Calculated properties

Calculations on Zr5Al2Te2 (zirconium aluminum telluride) (#64) with r2SCAN (remark: metallic, and in good metals electrons carry most of the heat) yield a Pugh ratio (K/G) of 2.09, a speed of sound (longitudinal) of 5.18 km s⁻¹, a speed of sound (transverse waves) of 2.80 km s⁻¹, an average speed of sound of 3.12 km s⁻¹, a Debye temperature TD of 332 K and a κ_min of 0.77 W/mK.